Computed values

- methyl-terminated amorphous SiO2 with residual OH (2.8 Si-CH3 and 1.4 OH per nm²), a model of SiOCH, bis(ethylcyclopentadienyl)ruthenium adsorbed on a full inhibitor layer of bis(dimethylamino)dimethylsilane (bound by SiMe2(NMe2)2 + H* → SiC4H12N* + C2H7N; 0.7 per nm²), surface cell area 1.45 nm², p = 10 Pa: transition-state theory on r2SCAN+rVV10 (remark: not checked against measurements; one patch of a glass that a learned potential made; the slab may have a lower form; with estimated vibrations) log10 of the fractional coverage of physisorbed or chemisorbed intact molecules in equilibrium with the gas at 250 °C, not counting reactions -7.9